Ca₂Zn₆Si₃ [P31m], neutral zinc-site vacancy (V_Zn) (4-fold site), 33-atom host supercell, chemical potentials taken from the elemental phases by MS-PBEl (remark: doubtful: it includes the strain energy of another functional's geometry) => formation energy 1.15 eV
AgAl3 [P4/nmm] by DFT-HSE06 => calculated E_g 0.00 eV
MnAuCuAl [F4̄3m], neutral aluminum-site vacancy (V_Al), 32 atoms per supercell by mTASK => DOS near E_F (about ±0.4 eV) 0.295 states/eV per atom, DOS spin polarization near E_F -17.21 %, net magnetic moment of the simulation cell (spin only) 34.88 μB, maximum spin magnetic moment on a single atom 4.394 μB
Ti₂WTa₂C₅ [R3̄m], neutral titanium-site vacancy (V_Ti), 40-atom host supercell, chemical potentials taken from the elemental phases by rMS-RPBEl (remark: doubtful: it includes the strain energy of another functional's geometry) => formation energy 5.77 eV
MgY2ScC [P4/mmm], neutral Y vacancy, 30-atom cell by DFT-PBEsol => DOS near E_F (about ±0.4 eV) 0.942 states/eV per atom
Ba₂ZnNAs [P2₁/m], (010)-oriented surface, film thickness 6.2 Å by HISS => calculated lowest direct band-gap energy E_dir 0.951 eV
AgSn₂Bi [P2₁/m], (010)-oriented surface, film thickness 13.0 Å by DFT-PBEsol => calculated E_g 0.00 eV
HfTiSi [P4/nmm], (001)-oriented surface, film thickness 14.5 Å by DFT-PBEsol => workfunction 3.44 eV